* indium(I) sulfide [Cmcm], -4.5% (001) biaxial strain: r2SCAN meta-GGA density of states within about 0.2 eV of the Fermi level 0.203 states/eV per atom, energy relative to the unstrained cell 47.91 meV/atom, mean in-plane stress, positive in tension -7.752 GPa
* Mg3 Nb2 [R-3m]: HSE06 hybrid DFT volume 19.8 Å³ per atom
* Cl5 Cs1 Ga1 K1 [Imm2]: HSE06 hybrid DFT (remark: doubtful: it includes the strain energy of another functional's geometry) energy of mixing from Cs2GaCl5 and K2GaCl5 in the I4mm structure 7.464 meV/atom
* Ge1 Si1 Ta2 Zr2 [Imma]: PET-OMat-S (machine-learned potential) energy of formation -0.66 eV per atom